OH adsorbed on hydroxylated monoclinic HfO2(-111), with 2.3 terminal OH, 2.3 bridging OH and 2.3 H2O per nm², associative (non-dissociative) adsorption at 0.76 nm⁻² by r²SCAN+rVV10 => deformation energy of the surface 0.43 eV, deformation energy of the adsorbate 0.00 eV, interaction energy of the deformed adsorbate and surface -1.90 eV, nonlocal dispersion term of the adsorption energy -0.13 eV, zero-point energy change on adsorption 0.12 eV, highest harmonic wavenumber of the adsorbate 3765 cm-1
O2/a-SiO2 with 4.1 surface OH groups per nm², associative (non-dissociative) adsorption at 0.69 nm⁻² by r²SCAN+rVV10 (remark: one small patch, and a learned potential made the glass; the surface is metastable, as it has a lower form) => deformation energy of the surface 0.00 eV, deformation energy of the adsorbate 0.00 eV, interaction energy of the deformed adsorbate and surface -0.22 eV, nonlocal dispersion term of the adsorption energy -0.15 eV, zero-point energy change on adsorption 0.02 eV, highest harmonic wavenumber of the adsorbate 1619 cm-1